- Pt2AuZn3 [P4/mmm]: r²SCAN states at the Fermi level per eV per atom of its element (Pt 5d) 0.19, states at the Fermi level per eV per atom of its element (Au 5d) 0.095, states at the Fermi level per eV per atom of its element (Zn 3d) 0.007
- LiAuI6 [P-1]: HSE06 calculated band gap 1.42 eV
- PdGa2 [Fm-3m]: r²SCAN mean Bader basin volume (Pd) 20.4 Å³, mean Bader basin volume (Ga) 15.7 Å³
- Ag2AuTe3 [Immm]: r²SCAN resistivity times mean free path along worst axis 15.3 ×10⁻¹⁶ Ω m²
- C15H10ClNOS2 [P-1]: r2SCAN+rVV10 electrons per atom (filled shells, C 2p) 2.7, band centre from the valence band top (filled shells, C 2p) -4.60 eV, electrons per atom (filled shells, H 1s) 0.7, band centre from the valence band top (filled shells, H 1s) -5.42 eV, electrons per atom (filled shells, O 2p) 4.5, band centre from the valence band top (filled shells, O 2p) -3.41 eV
- CsNaHgS2 [Cmme]: r2SCAN+rVV10 elastic constant (C11) 31.8 GPa, elastic constant (C12) 8.4 GPa, elastic constant (C13) 14.0 GPa, elastic constant (C22) 37.6 GPa, elastic constant (C23) 15.8 GPa, elastic constant (C33) 34.2 GPa
- tetragonal Zr2Cu: r²SCAN wavelength (dip in reflectance) 610 nm, reflectance (dip in reflectance) 54 %
- Na2SrF4 [I41/amd]: r²SCAN energy above hull 53 meV/atom, cohesive energy 4.52 eV/atom, density 3.52 g/cm³